| formula | symmetry | system | method | median mean free path Λ of thermal energy carriers [nm] | median velocity of the phonons responsible for heat conduction [km/s] | median phonon lifetime (heat-carrying modes) [ps] |
|---|---|---|---|---|---|---|
| orthorhombic ScLa3O6 | Cmc21 | at 300 K | r²SCAN | 37 | 2.6 | 11 |
| cubic GaRuMoLi | F-43m | at 600 K | r²SCAN | 26 | 2.9 | 7.9 |
| rhombohedral GaMg2SbO6 | R3 | at 600 K | r²SCAN | 27 | 4.1 | 5.8 |
| monoclinic Sn2MnSr2O8 | C2/m | at 300 K | r2SCAN+U | 79 | 3.1 | 24 |
| Ca3Mn2Ge3O12 | I41/a | at 300 K | r2SCAN+U | 33 | 3.6 | 8.8 |
| orthorhombic PtCa2O4 | Pbam | at 600 K | r²SCAN | 15 | 3.1 | 4.7 |
| tetragonal AlGaBaSe4 | P4/nbm | at 300 K | r2SCAN+rVV10 | 21 | 1.8 | 12 |
| monoclinic Ru4Sr7O19 | C2/m | at 300 K | r²SCAN | 9.7 | 2.6 | 3.2 |
| MgCo2SbO6 | R3 | at 300 K | r2SCAN+U | 86 | 3.9 | 18 |
| triclinic SrPS4 | P-1 | at 300 K | r2SCAN+rVV10 | 13 | 2.5 | 5.3 |
| Cu2HgSnTe2S2 | Fmm2 | at 300 K | r2SCAN+rVV10 | 9.6 | 1.4 | 8.1 |
| rhombohedral AsP | R-3m | at 300 K | r2SCAN+rVV10 | 55 | 2.5 | 19 |